| Formula | Case | Method | Remark | Result |
|---|---|---|---|---|
| α-Al2O3 | C(Al)–V(O) pair, charge 0, spin 1/2, about C1 symmetry, nucleus: Al with 6 O at 1.82 to 2.01 Å, 2.9 Å from the atom with the most spin | HSE06 | this charge is never the stable one | ²⁷Al quadrupolar coupling constant 3.10 MHz; EFG asymmetry (Vxx − Vyy)/Vzz 0.43; spin-up minus spin-down electron count in the atom's Voronoi cell 0.006 electrons; net s-electron spin within the atom's projector augmented-wave sphere 0.002 electrons; p-orbital spin population in the atom's PAW sphere 0.003 electrons; Nd↑ − Nd↓ in the atom's PAW sphere 0.001 electrons |
| AlN | P(Al) defect, charge -1, spin 1/2, about Cs symmetry, nucleus: Al with 4 N at 1.82 to 1.91 Å, 3.5 Å from the atom with the most spin, mean of 2 alike | HSE06 | this charge is never the stable one | ²⁷Al quadrupolar coupling constant -6.67 MHz; EFG asymmetry (Vxx − Vyy)/Vzz 0.19; spin-up minus spin-down electron count in the atom's Voronoi cell 0.002 electrons; net s-electron spin within the atom's projector augmented-wave sphere -0.001 electrons; Nd↑ − Nd↓ in the atom's PAW sphere 0.001 electrons |